Computed values

When the gas-phase reaction HfI4 + SiH3OH → Hf(OSiH3)I3 + HI (second reactant: a molecular model of a lone silanol, in its smallest model; surface modeled: silica) is calculated with transition-state theory with Eckart tunneling on PBE0-D3(BJ)//ωB97X-D3(BJ) (remark: not checked against measurements), the log10 of the rate constant in cm³ molecule⁻¹ s⁻¹ (100 °C, high-pressure limit) is -14.1, the log10 of the rate constant in cm³ molecule⁻¹ s⁻¹ (200 °C, high-pressure limit) is -14.1, the log10 of the rate constant in cm³ molecule⁻¹ s⁻¹ (300 °C, high-pressure limit) is -14.1 and the log10 of the rate constant in cm³ molecule⁻¹ s⁻¹ (400 °C, high-pressure limit) is -14.0.
When the oxidative addition reaction RuH$_{2}$(PF$_{3}$)$_{3}$ + H$_{2}$ → RuH$_{4}$(PF$_{3}$)$_{3}$ in the gas phase is calculated with transition-state theory with Eckart tunneling on PBE0-D3(BJ)//ωB97X-D3(BJ) (remark: the same calculation in ωB97M-V missed its lab check on rates; in ωB97M-V at 300 °C it's limited by collisions, so only an upper bound; overstated, as the saddle lies below the reactants; may be far slower at low pressure), the log10 of the rate constant in cm³ molecule⁻¹ s⁻¹ (100 °C, high-pressure limit) is -8.8, the log10 of the rate constant in cm³ molecule⁻¹ s⁻¹ (200 °C, high-pressure limit) is -8.8, the log10 of the rate constant in cm³ molecule⁻¹ s⁻¹ (300 °C, high-pressure limit) is -8.7 and the log10 of the rate constant in cm³ molecule⁻¹ s⁻¹ (400 °C, high-pressure limit) is -8.7.
We ran transition-state theory with Eckart tunneling on ωB97M-V//ωB97X-D3(BJ) on the abstraction GeCl$_{4}$(g) + SiCl$_{3}$(g) → GeCl$_{3}$(g) + SiCl$_{4}$(g) and found that its log10 of the rate constant in cm³ molecule⁻¹ s⁻¹ (100 °C, high-pressure limit) is -17.8, its log10 of the rate constant in cm³ molecule⁻¹ s⁻¹ (200 °C, high-pressure limit) is -17.0, its log10 of the rate constant in cm³ molecule⁻¹ s⁻¹ (300 °C, high-pressure limit) is -16.5 and its log10 of the rate constant in cm³ molecule⁻¹ s⁻¹ (400 °C, high-pressure limit) is -16.1.
We ran transition-state theory with Eckart tunneling on ωB97M-V//ωB97X-D3(BJ) (ωB97X-V for some structures) on the gas-phase oxidative addition MoCp(CO)(NO) + HCl → MoHCpCl(CO)(NO) (remark: this method missed its lab check on rates; in ωB97M-V at 300 °C it's limited by collisions, so only an upper bound; overstated, as the saddle lies below the reactants; may be far slower at low pressure) and found that its log10 of the rate constant in cm³ molecule⁻¹ s⁻¹ (100 °C, high-pressure limit) is -9.4, its log10 of the rate constant in cm³ molecule⁻¹ s⁻¹ (200 °C, high-pressure limit) is -9.4, its log10 of the rate constant in cm³ molecule⁻¹ s⁻¹ (300 °C, high-pressure limit) is -9.3 and its log10 of the rate constant in cm³ molecule⁻¹ s⁻¹ (400 °C, high-pressure limit) is -9.3.
We ran transition-state theory with Eckart tunneling on ωB97M-V//ωB97X-D3(BJ) on the gas-phase protolysis SiBr4 + HI → SiBr3I + HBr (remark: this method missed its lab check on rates) and found that its log10 of the rate constant in cm³ molecule⁻¹ s⁻¹ (100 °C, high-pressure limit) is -38.6, its log10 of the rate constant in cm³ molecule⁻¹ s⁻¹ (200 °C, high-pressure limit) is -33.1, its log10 of the rate constant in cm³ molecule⁻¹ s⁻¹ (300 °C, high-pressure limit) is -29.5 and its log10 of the rate constant in cm³ molecule⁻¹ s⁻¹ (400 °C, high-pressure limit) is -27.0.
When the gas-phase reaction HfCpCl3 + cyclo[CH2SiH2CH2SiH2] → Hf(CH2SiH2CH2SiH2Cl)CpCl2 (second reactant: a molecular model of a carbosilane ring of two Si; surface modeled: a low-k organosilicate) is calculated with transition-state theory with Eckart tunneling on ωB97M-V//ωB97X-D3(BJ) (remark: not checked against measurements; another of the model's groups binds in the highest saddle, which may lie too low), the log10 of the rate constant in cm³ molecule⁻¹ s⁻¹ (100 °C, high-pressure limit) is -33.6, the log10 of the rate constant in cm³ molecule⁻¹ s⁻¹ (200 °C, high-pressure limit) is -30.0, the log10 of the rate constant in cm³ molecule⁻¹ s⁻¹ (300 °C, high-pressure limit) is -27.6 and the log10 of the rate constant in cm³ molecule⁻¹ s⁻¹ (400 °C, high-pressure limit) is -25.8.
When the gas-phase silylation Si(CH3)3(N(CH3)2) + Si2H6 → CH3Si(CH3)2SiH3 + SiH3N(CH3)2 is calculated with transition-state theory with Eckart tunneling on PW6B95-D3(BJ)//ωB97X-D3(BJ) (remark: not checked against measurements), the log10 of the rate constant in cm³ molecule⁻¹ s⁻¹ (100 °C, high-pressure limit) is -40.3, the log10 of the rate constant in cm³ molecule⁻¹ s⁻¹ (200 °C, high-pressure limit) is -35.2, the log10 of the rate constant in cm³ molecule⁻¹ s⁻¹ (300 °C, high-pressure limit) is -31.9 and the log10 of the rate constant in cm³ molecule⁻¹ s⁻¹ (400 °C, high-pressure limit) is -29.5.
We ran transition-state theory with Eckart tunneling on PBE0-D3(BJ)//ωB97X-D3(BJ) on the abstraction ZrCl$_{4}$(g) + SiH$_{3}$(g) → ZrCl$_{3}$(g) + SiH$_{3}$Cl(g) (remark: not checked against measurements) and found that its log10 of the rate constant in cm³ molecule⁻¹ s⁻¹ (100 °C, high-pressure limit) is -13.7, its log10 of the rate constant in cm³ molecule⁻¹ s⁻¹ (200 °C, high-pressure limit) is -13.4, its log10 of the rate constant in cm³ molecule⁻¹ s⁻¹ (300 °C, high-pressure limit) is -13.2 and its log10 of the rate constant in cm³ molecule⁻¹ s⁻¹ (400 °C, high-pressure limit) is -13.0.
When the gas-phase ligand exchange VOCl3 + AlH3 → VH(O)Cl2 + AlH2Cl is calculated with transition-state theory with Eckart tunneling on CCSD(T)//ωB97X-D3(BJ) (remark: not checked against measurements; in ωB97M-V at 300 °C it's limited by collisions, so only an upper bound; overstated, as the saddle lies below the reactants; the pair may be trapped as a complex; its basis overbinds saddles with such heavy atoms, so the barrier is probably too low), the log10 of the rate constant in cm³ molecule⁻¹ s⁻¹ (100 °C, high-pressure limit) is -9.4, the log10 of the rate constant in cm³ molecule⁻¹ s⁻¹ (200 °C, high-pressure limit) is -9.5, the log10 of the rate constant in cm³ molecule⁻¹ s⁻¹ (300 °C, high-pressure limit) is -9.9 and the log10 of the rate constant in cm³ molecule⁻¹ s⁻¹ (400 °C, high-pressure limit) is -10.3.
When the gas-phase silylation Al(CH3CH(CH3)O)(CH3)2 + SiH4 → Al(SiH3)(CH3)2 + CH3CH(CH3)OH is calculated with transition-state theory with Eckart tunneling on CCSD(T)//ωB97X-D3(BJ) (remark: not checked against measurements), the log10 of the rate constant in cm³ molecule⁻¹ s⁻¹ (100 °C, high-pressure limit) is -32.0, the log10 of the rate constant in cm³ molecule⁻¹ s⁻¹ (200 °C, high-pressure limit) is -28.1, the log10 of the rate constant in cm³ molecule⁻¹ s⁻¹ (300 °C, high-pressure limit) is -25.4 and the log10 of the rate constant in cm³ molecule⁻¹ s⁻¹ (400 °C, high-pressure limit) is -23.6.
We ran transition-state theory with Eckart tunneling on PW6B95-D3(BJ)//ωB97X-D3(BJ) on the ligand-exchange pathway from MoOCl$_{4}$ + Si$_{2}$H$_{6}$ to MoH(O)Cl$_{3}$ + SiH$_{3}$SiH$_{2}$Cl in the gas phase (remark: not checked against measurements; part of the path wasn't followed, so the barrier may be higher) and found that its log10 of the rate constant in cm³ molecule⁻¹ s⁻¹ (100 °C, high-pressure limit) is -23.6, its log10 of the rate constant in cm³ molecule⁻¹ s⁻¹ (200 °C, high-pressure limit) is -21.6, its log10 of the rate constant in cm³ molecule⁻¹ s⁻¹ (300 °C, high-pressure limit) is -20.3 and its log10 of the rate constant in cm³ molecule⁻¹ s⁻¹ (400 °C, high-pressure limit) is -19.4.
We ran transition-state theory with Eckart tunneling on CCSD(T)//ωB97X-D3(BJ) on the gas-phase ligand exchange InCl3 + SiH2Cl2 → InHCl2 + SiHCl3 (remark: not checked against measurements; its basis overbinds saddles with such heavy atoms, so the barrier is probably too low) and found that its log10 of the rate constant in cm³ molecule⁻¹ s⁻¹ (100 °C, high-pressure limit) is -24.8, its log10 of the rate constant in cm³ molecule⁻¹ s⁻¹ (200 °C, high-pressure limit) is -22.7, its log10 of the rate constant in cm³ molecule⁻¹ s⁻¹ (300 °C, high-pressure limit) is -21.3 and its log10 of the rate constant in cm³ molecule⁻¹ s⁻¹ (400 °C, high-pressure limit) is -20.3.
We ran transition-state theory with Eckart tunneling on PW6B95-D3(BJ)//ωB97X-D3(BJ) on the gas-phase oxidative addition of HCl to PtCl2(CO)2 to form PtHCl3(CO)2 (remark: the same calculation in ωB97M-V missed its lab check on rates; may be far slower at low pressure) and found that its log10 of the rate constant in cm³ molecule⁻¹ s⁻¹ (100 °C, high-pressure limit) is -41.7, its log10 of the rate constant in cm³ molecule⁻¹ s⁻¹ (200 °C, high-pressure limit) is -35.7, its log10 of the rate constant in cm³ molecule⁻¹ s⁻¹ (300 °C, high-pressure limit) is -31.8 and its log10 of the rate constant in cm³ molecule⁻¹ s⁻¹ (400 °C, high-pressure limit) is -29.0.
When the homogeneous gas-phase silylation step NbF$_{5}$ + SiH$_{2}$Cl$_{2}$ → Nb(SiHCl$_{2}$)F$_{4}$ + HF is calculated with transition-state theory with Eckart tunneling on PW6B95-D3(BJ)//ωB97X-D3(BJ) (remark: not checked against measurements), the log10 of the rate constant in cm³ molecule⁻¹ s⁻¹ (100 °C, high-pressure limit) is -37.0, the log10 of the rate constant in cm³ molecule⁻¹ s⁻¹ (200 °C, high-pressure limit) is -32.2, the log10 of the rate constant in cm³ molecule⁻¹ s⁻¹ (300 °C, high-pressure limit) is -29.1 and the log10 of the rate constant in cm³ molecule⁻¹ s⁻¹ (400 °C, high-pressure limit) is -26.8.
We ran transition-state theory with Eckart tunneling on PW6B95-D3(BJ)//ωB97X-D3(BJ) on the gas-phase reaction Hf(CH3)2Cp2 + cyclo[NHSiH2NHSiH2] → Hf(cyclo[NSiH2NHSiH2])(CH3)2Cp + CpH (second reactant: a molecular model of a silazane ring of two Si; surface modeled: silicon nitride) (remark: not checked against measurements; a structure keeps a stray imaginary mode) and found that its log10 of the rate constant in cm³ molecule⁻¹ s⁻¹ (100 °C, high-pressure limit) is -32.6, its log10 of the rate constant in cm³ molecule⁻¹ s⁻¹ (200 °C, high-pressure limit) is -29.1, its log10 of the rate constant in cm³ molecule⁻¹ s⁻¹ (300 °C, high-pressure limit) is -26.7 and its log10 of the rate constant in cm³ molecule⁻¹ s⁻¹ (400 °C, high-pressure limit) is -25.0.
When the gas-phase oxygen transfer MoO2(acac)2 + CO → MoO(acac)2 + CO2 (acac: acetylacetonate) is calculated with transition-state theory with Eckart tunneling on PBE0-D3(BJ)//ωB97X-D3(BJ) (remark: the same calculation in ωB97M-V missed its lab check on rates; spin-contaminated), the log10 of the rate constant in cm³ molecule⁻¹ s⁻¹ (100 °C, high-pressure limit) is -27.9, the log10 of the rate constant in cm³ molecule⁻¹ s⁻¹ (200 °C, high-pressure limit) is -24.9, the log10 of the rate constant in cm³ molecule⁻¹ s⁻¹ (300 °C, high-pressure limit) is -22.9 and the log10 of the rate constant in cm³ molecule⁻¹ s⁻¹ (400 °C, high-pressure limit) is -21.5.